Computed values

- V_O + Cl near the interface of amorphous SiO2 on beta-Ga2O3(-201), 1.0 Å into β-Ga2O3 from interface 1: DFT-r2SCAN (remark: one site in one model; shallow levels aren't counted) stable charge across the gap of β-Ga2O3 1 e
- V_O near the a-Al2O3/β-Ga2O3(-201) interface, d_int = 3.1 Å (in a-Al2O3, from interface #1): DFT-r2SCAN (remark: one site in one model; shallow levels aren't counted; a lower structure may be missing) stable charge across the gap of β-Ga2O3 2 e